First-principles data

We ran PET-MAD-S 1.6 (machine-learned potential) on Al2ScInN4 (space group R-3m) and found that its E_f is -1.19 eV atom⁻¹.

We ran DFT-r2SCAN on Hg2ZnS3 (space group P3m1, trigonal) (remark: doubtful) and found that its E_f is -0.42 eV atom⁻¹.

We ran DFT-PBEsol on Zr3TiNi4Sn4 (space group P-43m, cubic) and found that its E_f is -0.70 eV atom⁻¹.

We ran DFT-PBEsol on InBN2 (space group P-4m2, tetragonal) and found that its E_f is -0.12 eV atom⁻¹.

We ran DFT-PBEsol on Ta2AlB6 (space group R-3m, rhombohedral) and found that its E_f is -0.50 eV atom⁻¹.

When ordered RuGe0.5Si0.5 (space group P4/mmm, tetragonal) is calculated with DFT-PBEsol, the E_f is -0.50 eV atom⁻¹.

We ran DFT-r2SCAN on ZrWAlC (space group P-6m2) and found that its E_f is -0.40 eV atom⁻¹.

We ran DFT-r2SCAN on WSiC2 (space group R3m, rhombohedral) and found that its E_f is 0.24 eV atom⁻¹.

When AgCuRu (space group P3m1) is calculated with DFT (LDA), the E_f is 0.36 eV atom⁻¹.

We ran DFT-PBEsol on CaCSe3 (space group R-3c, rhombohedral) and found that its E_f is -0.30 eV atom⁻¹.

When defect chalcopyrite HgAl2Se4 is calculated with PET-OMAD-S+D3(BJ) (machine-learned potential), the E_f is -0.61 eV atom⁻¹.

When KSnBi (space group P6_3mc, hexagonal) is calculated with DFT-PBEsol, the E_f is -0.27 eV atom⁻¹.

When δ-Al3Ni2 (space group P-3m1, trigonal) is calculated with DFT-PBE, the E_f is -0.62 eV atom⁻¹. Experiment gives it a formation enthalpy of -282.4 kJ/mol, or -0.5854 eV/atom (hexagonal, 298 K).

We ran DFT-PBE on MgAl2S4 (space group Fd-3m) and found that its E_f is -1.32 eV atom⁻¹.

When LiAuGe (space group P6_3/mmc, hexagonal) is calculated with DFT-PBEsol, the E_f is -0.40 eV atom⁻¹.

When LaFe2P2 (space group I4/mmm, tetragonal) is calculated with DFT-PBEsol, the E_f is -1.09 eV atom⁻¹.

We ran DFT-PBEsol on NaN3 (space group C2/m) and found that its E_f is -0.18 eV atom⁻¹. In the lab, NaN3 (R-3m) shows a formation enthalpy of 22 kJ/mol (298 K).

We ran DFT-PBE on LiLa3 (space group Pm-3m) and found that its E_f is 0.14 eV atom⁻¹.

We ran SevenNet-0 (machine-learned potential) on Hf2CP (space group P-3m1, trigonal) and found that its E_f is -1.06 eV atom⁻¹.

When NbTaMo (space group I4mm, tetragonal) is calculated with DFT-r2SCAN, the E_f is -0.13 eV atom⁻¹.

We ran DFT-PBEsol on AgCu2In (space group P-6m2, hexagonal) and found that its E_f is 0.22 eV atom⁻¹.

When Ca3GeAs (space group Pm-3m, cubic) is calculated with PET-OMat-S (machine-learned potential), the E_f is -0.52 eV atom⁻¹.

We ran PET-OMAD-S (machine-learned potential) on TaNb3Ru4Sb4 (space group P-43m) and found that its E_f is -0.39 eV atom⁻¹.

We ran DFT-PBEsol on Sn3STe2 (space group P-3m1) and found that its E_f is -0.33 eV atom⁻¹.